Calculations on the band of the bend of SiH bonded to three Si (2 modes per cell) beside the reacting site before the step SiH2Cl2(g) → SiH2Cl* + Cl* (at two neighbouring top atoms (bare Si and bare Si)) on (111)-oriented silicon with hydrogen surface termination outside the reaction site (cell area 1.2 nm²) with PBEsol (remark: not checked against measurements) yield an infrared intensity (per cell, field normal to the surface) of 0.0 km/mol.
Calculations on the band of the antisymmetric C-H stretch of CH2 bonded to two C (mixed with the antisymmetric C-H stretch of CH2 bonded to C and Si; one mode per cell) at the reacting site before the step O-H* + O-Si(nPr)Cl2* → (O)2Si(nPr)Cl* + HCl (earlier: Si(nPr)Cl3 binds at O-H and loses Cl as HCl) on amorphous SiO2 with 4.1 OH per nm² (1.5 nm² cell) with rev-vdW-DF2 (remark: not checked against measurements; one small patch, and a learned potential made the glass) yield an infrared intensity (per cell, field normal to the surface) of 3.6 km/mol.
Calculations on the band of the Mo-N stretch of N bonded to two C and Mo (mixed with the skeletal bend at Mo bonded to four N; the higher in wavenumber of 2 such; one mode per cell) at the reacting site after the step N-H* + Mo(NtBu)2(NMe2)2 → N-Mo(NtBu)2(NMe2)* + HNMe2 on β-phase Si3N4 (0001) surface with areal densities of 6.0 NH2/nm² and 6.0 NH/nm² (cell area 1.5 nm²) with PBEsol (remark: not checked against measurements; the product may have lower forms) yield an infrared intensity (per cell, field normal to the surface) of 1.3 km/mol.
With PBEsol, we obtain for the band of the O-H stretch of hydrogen-bonded OH bonded to Si (one mode per cell) at the reacting site after the step O-Si(SiCl3)Cl2* + H2O → O-Si(SiCl3)Cl(OH)* + HCl (earlier: Si2Cl6 binds at O-H and loses Cl as HCl; SiCl3 = trichlorosilyl) on a-InGaZnO4 with 6.9 surface OH sites per nm² (cell area 1.2 nm²) (remark: not checked against measurements; one small patch, and a learned potential made the glass; another conformer than in r2SCAN+rVV10; the product may have lower forms; rough, from few k-points) an infrared intensity (per cell, summed over both in-plane directions) of 2200 km/mol.